First-principles data

With HSE06+SOC, we obtain for the InSb/Zn₀.₀₆₂₅Cd₀.₉₃₇₅Te interface, coherently strained to (110)-oriented InSb a VBO (first layer − the second layer) of 0.702 eV, a calculated Eg(first layer) of 0.0771 eV and a calculated Eg(second layer) of 1.26 eV.
With HSE06+SOC, we obtain for the Si₀.₀₉₃₇₅Ge₀.₉₀₆₂₅/In₀.₀₆₂₅Al₀.₉₃₇₅As₀.₃₁₂₅P₀.₆₈₇₅ interface, coherently strained to (110)-oriented GaAs a VBO (first layer − the second layer) of 1.39 eV, a calculated Eg(first layer) of 0.745 eV and a calculated Eg(second layer) of 2.02 eV.